Simulation summary

Task: estimate the HSEsol result for W4S3Se5 in P3m1 (P3m1 order with 10% unlike pairs) (remark: doubtful: it includes the strain energy of another functional's geometry).
Answer: total energy minus that of the P3m1 configuration in which 30% of pairs are unlike 2.836 meV/atom